Calculated properties

With r2SCAN, we obtain for InRhTi₂ in #123 a states at the Fermi level per eV per atom of its element (Ti 3d) of 1.44, a states at the Fermi level per eV per atom of its element (Rh 4d) of 0.28, a states at the Fermi level per eV per atom of its element (In 5s) of 0.026 and a states at the Fermi level per eV per atom of its element (In 5p) of 0.14.